First-principles data

## NbBa5N4F2 in Amm2, O atom occupying a N lattice site (ON) (4-fold site), substituted fraction x = 1/16
HISS results
mean density of states in a window of roughly ±0.4 eV centred on EF: 0.161 states/eV per atom

## AlCuAg2Se4 in I-4, neutral Ag vacancy (VAg) (site 1 of 2), supercell size: 32 atoms
r2SCAN results
mean density of states in a window of roughly ±0.4 eV centred on EF: 0.689 states/eV per atom

## Y2Au3Zn4Al in C222, Hg substituting for Au (8-fold site), 1 in 9
HISS results
mean density of states in a window of roughly ±0.4 eV centred on EF: 0.370 states/eV per atom

## alpha-dicobalt silicide
LDA results
mean density of states in a window of roughly ±0.4 eV centred on EF: 1.013 states/eV per atom
spin polarisation of the electronic states near the Fermi level: -3.70 %
maximum local spin moment: 0.203 μ_B

## Ta2LaN4 in Cmcm, Lu atom occupying a La lattice site (LuLa), substituted fraction x = 1/6
HISS results
mean density of states in a window of roughly ±0.4 eV centred on EF: 0.120 states/eV per atom

## A15 V3Au in Pm-3n, Bi substituting for V, 1 in 24
HSEsol results
mean density of states in a window of roughly ±0.4 eV centred on EF: 0.772 states/eV per atom

## MnPd3Al4 in P4/mmm, Co substituting for Mn, 1 in 4
PBEsol results
mean density of states in a window of roughly ±0.4 eV centred on EF: 0.440 states/eV per atom
spin polarisation of the electronic states near the Fermi level: -19.86 %
net spin magnetic moment per cell: 2.877 μ_B
maximum local spin moment: 1.721 μ_B

## In8NiMg2 in P4/mmm, neutral interstitial B atom (B(i)), supercell size: 33 atoms
PBEsol results
mean density of states in a window of roughly ±0.4 eV centred on EF: 0.420 states/eV per atom

## NiBa2P in R3m, Sr atom occupying a Ba lattice site (SrBa) (site 2 of 2), substituted fraction x = 1/14
N12 results
mean density of states in a window of roughly ±0.4 eV centred on EF: 0.645 states/eV per atom

## Mg2Au9Ag in P4/mmm
r2SCAN-L results
mean density of states in a window of roughly ±0.4 eV centred on EF: 0.286 states/eV per atom

## NbRuRhPt in Pmmm, neutral Ru vacancy, 32-atom cell
r2SCAN results
mean density of states in a window of roughly ±0.4 eV centred on EF: 0.572 states/eV per atom

## MoTa7 in Pmmm, Nb atom occupying a Ta lattice site (NbTa) (site 4 of 5), substituted fraction x = 1/28
PBEsol results
mean density of states in a window of roughly ±0.4 eV centred on EF: 1.149 states/eV per atom

## Sc2AuAg3 in P4mm, Cd substituting for Ag (next to 5 Ag and 5 Sc), 1 in 12
r2SCAN results
mean density of states in a window of roughly ±0.4 eV centred on EF: 0.356 states/eV per atom

## rhombohedral CaC6
HSE06 results
mean density of states in a window of roughly ±0.4 eV centred on EF: 0.166 states/eV per atom

## Ni9Pd2Co in P4/mmm, neutral Pd vacancy (VPd), supercell size: 48 atoms
BEEF-vdW results
mean density of states in a window of roughly ±0.4 eV centred on EF: 1.410 states/eV per atom
spin polarisation of the electronic states near the Fermi level: -69.69 %
net spin magnetic moment per cell: 32.24 μ_B
maximum local spin moment: 1.839 μ_B

## TiV2WSi8 in P2, neutral Si vacancy (site 1 of 8), 36-atom cell
r2SCAN results
mean density of states in a window of roughly ±0.4 eV centred on EF: 0.402 states/eV per atom